We ran DFT-LDA on InBiSe [P3m1] (+1.6% biaxial strain in the (0001) plane) and found that its DOS within ~0.4 eV of E_F is 0.527 states/eV per atom.

When tetradymite-type Sb2SeTe2 [R-3m] (-1.6% biaxial strain in the (0001) plane) is calculated with PBE+D3(BJ), the lattice strain Δd/d_0 of the (0001) planes is 1.728 %.

We ran SevenNet-l3i5 (machine-learned potential) on orthorhombic KAg2Cl3 [Immm] (lattice parameters set to KNa2Cl3 values) (remark: without LO-TO splitting) and found that its ω_max(Γ) is 194 1/cm.

When Hf2ZrO6 [P-3m1] (on the lattice of Hf2TiO6) is calculated with DFT (PBE), the hole eff. mass (directional harmonic avg.) is 0.707 m_0.

We ran DFT (PBE) on Y2Au2MgSn [P3m1] and found that its volume is 24.0 A^3/atom.

When t-ZrO2 is calculated with rigid-ion Morse (force field) (remark: doubtful), the modulus of rigidity (Hill average) is 161.8 GPa, the Young's modulus E in the Hill approximation is 412.1 GPa, the elastic stiffness constant C11 is 673.0 GPa, the elastic stiffness constant C12 is 118.1 GPa, the elastic stiffness constant C44 is 111.0 GPa and the Voigt-Reuss-Hill Poisson ratio ν_VRH is 0.273. In the lab, ZrO2 (P42/nmc) shows a Young's modulus of 200 GPa (tetragonal (Y-TZP), ceramic, yttria-stabilised) and a Poisson's ratio of 0.32 (tetragonal, ceramic). In the lab, ZrO2 (baddeleyite, P21/c) shows a shear modulus of 97 GPa.

We ran DFT (PBE) on rhombohedral ordered Mg0.5Cd0.5Te [R3m] and found that its average electron effective mass is 0.12 m_0.

When monoclinic HfVO4 [P21/c] is calculated with DFT (PBE) (remark: doubtful: the average over energy may be far from the value at the Fermi level itself, and can even change the other way), the degree of spin polarisation around E_F is 98.70 %.

We ran SevenNet-l3i5 (machine-learned potential) on monoclinic Hf2TiMoSi4 [Pm] (+1% (001) biaxial strain) and found that its strain energy E_s is 2.003 meV per atom and its average in-plane stress (tensile positive) is 2.006 GPa.

We ran PET-OMAD-S (machine-learned potential) on Co2NiSi6 [P-3m1] (-0.5% biaxial strain in the (0001) plane) and found that its volume is 12.5 A^3/atom.

We ran SevenNet-l3i5 (machine-learned potential) on monoclinic Ga6AlN7 [C2/m] (-0.5% (100) biaxial strain) and found that its volume is 9.5 A^3/atom.

We ran DFT (r2SCAN) on rhombohedral SrAl2HfO6 [R32] (pressurized to 4 GPa) and found that its average electron effective mass is 0.76 m_0.

When rutile-type WO2 (-2.4% (001) biaxial strain) is calculated with DFT-LDA (remark: doubtful), the DOS within ~0.2 eV of E_F is 0.285 states/eV per atom.

We ran DFT (PBE) on SnPbSi2O8 [Pmmm] and found that its unit-cell edge length a is 3.011 Å, its lattice parameter b is 6.537 Å, its lattice constant c is 6.682 Å, its density ρ is 6.441 g cm⁻³ and its average nearest-neighbour interatomic distance is 1.903 Å.

When Hg2BiCl [R3m] is calculated with PW91, the DOS within ~0.2 eV of E_F is 0.208 states/eV per atom.

We ran DFT (r2SCAN) on CsCl-type PdLi [Pm-3m] (+2% biaxial strain in the (001) plane) and found that its DOS within ~0.2 eV of E_F is 0.289 states/eV per atom, its mean Fermi velocity ⟨v_F⟩ is 8.449 10⁵ m/s, its strain energy E_s is 3.003 meV per atom and its average in-plane stress (tensile positive) is 1.897 GPa.